## Ti₄ZrCu (space group P4/mmm, tetragonal)
PBEsol results
energy of formation: -0.03 eV per atom

## Ca3Al4Sn2 (space group P-62m)
HSE06 results
calculated band gap: 0.00 eV

## Hg₄S₂SeTe (space group R3m, rhombohedral)
LDA results
lowest optical phonon at the zone centre (negative if imaginary): 15.64 cm⁻¹

## BiMoN₃ (space group Cmcm, orthorhombic)
PBEsol results
remark: without LO-TO splitting
top optical phonon: 865 cm⁻¹

## B19 WIr, biaxially strained by -0.75% in the (010) plane
r2SCAN results
lowest optical phonon at the zone centre (negative if imaginary): 94.09 cm⁻¹

## V4Co4SiGe3 (space group P-43m)
TASK results
calculated band gap: 0.93 eV

## YAu₂Si₂ (space group I4/mmm, tetragonal)
r2SCAN results
density: 9.741 g/cm³
mean distance to the nearest neighbour: 2.576 Å
lattice constant a: 4.248 Å
lattice constant c: 10.18 Å
mean distance from the Y site to its 16 nearest neighbours: 3.265 Å
expt.: a = 4.23, c = 10.18 Å (ThCr2Si2 type, X-ray powder diffraction)

## CaMg2Cd3 (space group P4/mmm)
PBEsol results
bulk modulus: 44 GPa

## GaAl₃Sb₄ (space group Amm2, orthorhombic)
PBEsol results
lowest optical phonon at the zone centre (negative if imaginary): 43.40 cm⁻¹

## SiCN2 (space group Pmn21), +2% biaxial strain in the (001) plane
HSE06 results
calculated smallest direct gap: 3.294 eV

## RbAlPH (space group P63mc), -3% biaxial strain in the (0001) plane
PBEsol results
lowest optical phonon at the zone centre (negative if imaginary): 63.14 cm⁻¹

## HgGeS (space group P3m1), +1.2% biaxial strain in the (0001) plane
BEEF-vdW results
energy relative to the unstrained cell: 1.130 meV/atom
mean in-plane stress, positive in tension: 0.560 GPa

## SiSn (space group P6₃mc, hexagonal)
LDA results
volume: 25.9 Å³ per atom

## Mg₂Zn₂S₃Te (space group Cmmm, orthorhombic)
MS-PBEl results
density of states within about 0.2 eV of the Fermi level: 0.100 states/eV per atom

## BePbSb₂ (space group I-42d, tetragonal)
PBEsol results
lowest optical phonon at the zone centre (negative if imaginary): 40.10 cm⁻¹

## K2PdS2 (space group Cmc21)
SevenNet-l3i5 (machine-learned potential) results
energy of formation: -0.92 eV per atom

## Cd₂Cu₂SiGe (space group P-6m2, hexagonal)
PBEsol results
density of states within about 0.2 eV of the Fermi level: 0.386 states/eV per atom
shear modulus (Hill average): 18.74 GPa
Young's modulus (Hill average): 52.46 GPa
elastic constant C11: 165.2 GPa
elastic constant C12: 92.88 GPa
elastic constant C13: 56.86 GPa

## In₂Al₂P₃Sb (space group R3m, rhombohedral)
r²SCAN+rVV10 results
remark: doubtful: it includes the strain energy of another functional's geometry
energy of formation: -0.39 eV per atom

## Tl₂MgGeS₄ (space group I-42m, tetragonal)
HSE06 results
calculated smallest direct gap: 1.483 eV
hole mass (harmonic mean over directions): 0.672 m_e

## Ti₄N₃ (space group Cmmm, orthorhombic)
MACE-MPA-0 (machine-learned potential) results
lowest optical phonon at the zone centre (negative if imaginary): 187.0 cm⁻¹

## MgHgZn₂TeSe₃ (space group Cm, monoclinic)
HSE06 results
calculated band gap: 1.73 eV

## SrRh2GeAs (space group Fmm2)
PBEsol results
density of states within about 0.4 eV of the Fermi level: 0.563 states/eV per atom
highest zone-centre vibration of the computed cell: 253.6 cm⁻¹

## Hg₃Zn₂Te₅ (space group I-4m2, tetragonal), uniaxial [001] strain of +2.4%, laterally clamped
r²SCAN+D3(BJ) results
energy relative to the unstrained cell: 3.371 meV/atom
uniaxial stress, positive in tension: 1.394 GPa

## YAu₂Al (space group Fm-3m, cubic), in the unit cell of YAu₂In
HSE06 results
calculated band gap: 0.00 eV